Simulation summary

compound, symmetry, theory, result
WYBaKO6, "F-43m, No. 216", PET-OMAD-S (machine-learned potential), bulk modulus B 141 GPa
CuAuCaSi2, "I-4m2, No. 119", r2SCAN meta-GGA, phonon-limited in-plane resistivity ρ_ab at 300 K 12.22 μΩ cm; c-axis ρ_e-ph at 300 K 8.187 μΩ cm; electron-phonon mass enhancement parameter λ 0.275; electronic mean free path ℓ at 300 K 14.08 nm